Q: What does r2SCAN give for Ta6CN5 (space group Amm2)?
A: The average DOS within approximately ±0.4 eV of the Fermi level is 0.126 states/eV per atom.

Q: What does SOGGA11 give for CuGa4MnSe8 (space group #160)?
A: The average DOS within approximately ±0.4 eV of the Fermi level is 0.239 states/eV per atom, the spin polarization near the Fermi level is 28.18 % and the max. atomic spin moment m_s is 3.688 μ_B.

Q: What does PBEsol give for La2PdPtIn2N2 (space group #11)?
A: The average DOS within approximately ±0.4 eV of the Fermi level is 0.347 states/eV per atom.

Task: estimate the PBEsol result for Pt10CdIn (space group Cmmm) (+1.6% biaxial strain in the (001) plane, other dimensions held).
Answer: average DOS within approximately ±0.4 eV of the Fermi level 0.895 states/eV per atom, strain energy per atom 12.00 meV per atom and half-trace of the in-plane stress tensor (compression negative) 7.437 GPa

Task: estimate the r2SCAN result for Zn2Co (space group #12).
Answer: average DOS within approximately ±0.4 eV of the Fermi level 0.650 states/eV per atom

Task: estimate the PBEsol result for CrCo3Sb4 (space group #164) (120° spin-spiral state).
Answer: average DOS within approximately ±0.4 eV of the Fermi level 0.764 states/eV per atom, max. atomic spin moment m_s 2.548 μ_B and ΔE relative to the FM-initialised state 143.1 meV per Cr atom

Q: What does PBEsol give for Fe2Al3Si (space group Fd-3m)?
A: The average DOS within approximately ±0.4 eV of the Fermi level is 0.597 states/eV per atom.

Q: What does MS-PBEl give for IrCoNi2Si8 (space group R-3m) (at 6 GPa)?
A: The average DOS within approximately ±0.4 eV of the Fermi level is 0.184 states/eV per atom.